Calculated properties

compound & case & method & remark & Arrhenius activation energy for product desorption into the gas phase at 250 °C [eV] & log10 of the desorption rate constant of the gaseous product in s⁻¹ at 250 °C \\
\hline
amorphous HfO₂ with 6.7×10¹⁴ OH/cm² & reaction O-H* + HfI4 → O-HfI3* + HI at a full inhibitor layer of (dimethylamino)trimethylsilane (bound by SiMe3(NMe2) + H* → SiC3H9* + C2H7N; 2.5 per nm²), less one molecule per cell,, 1.19 nm² cell, gas at 10 Pa & transition-state theory on HSE06-D3(BJ)//r2SCAN+rVV10 & not checked against measurements; one patch of a glass that a learned potential made; the rate leaves out the wait in a deeper state, so may be far too fast; with estimated vibrations & 0.62 & 9.6 \\
a-Si₃N₄ with 4.3 NH₂/nm² and 4.3 NH/nm² & reaction N-H* + AlCl3 → N-AlCl2* + HCl, 1.16 nm² cell, gas at 10 Pa & transition-state theory on HSE06-D3(BJ)//r2SCAN+rVV10 & not checked against measurements; its edge-sharing tetrahedra may be unusually reactive; one patch of a glass that a learned potential made; the adsorbed by-product has given its proton to another atom; the slab has a lower form & 0.86 & 8.2 \\